SevenNet-0 (machine-learned potential) run on FeCu2Al4 (R-3m) finished: C44 = 31.36 GPa, ν_H = 0.369, longitudinal sound speed in the polycrystalline material = 5.932 km/s, shear sound speed (polycrystalline) = 2.701 km/s, Debye temperature derived from elastic moduli = 377.5 K
HSE06 hybrid DFT run on tetragonal ordered Ba₀.₂₅Sr₀.₇₅S (P4/mmm) finished: formation energy per atom = -2.31 eV/atom
HSE06 hybrid DFT run on hexagonal Ca2 Cu3 Ge1 (P6₃/mmc), neutral calcium vacancy defect (Vac_Ca), pure-element reservoirs, 36-atom supercell (remark: doubtful: it includes the strain energy of another functional's geometry) finished: ΔE_f = 0.68 eV
DFT (PBEsol) run on trigonal Au2 Mo1 Pd2 (P3̄m1) finished: compression modulus = 199 GPa
HSE06 hybrid DFT run on MgSnP (P4/nmm), (100) surface, 13.1 Å film finished: vacuum work function = 4.23 eV
r2SCAN+D3(BJ) run on trigonal S6 Sn2 Ti1 (P3̄1m) finished: highest Γ-point phonon frequency of the simulation cell = 348.3 cm⁻¹
evGW0@r2SCAN run on tetragonal Br1 Te2 Tl5 (I4/mcm), chlorine substituting for bromine (Cl_Br), sublattice concentration 1/4 finished: computed maximum gap around the Fermi energy = 0.508 eV, computed HOMO-LUMO energy gap ΔE_HL = 0.508 eV
r2SCAN+D4 run on tetragonal ordered Ba₀.₅Ca₀.₅Au(1 1 0) surface (P4/mmm), 10.6 Å thick film finished: vacuum work function = 2.54 eV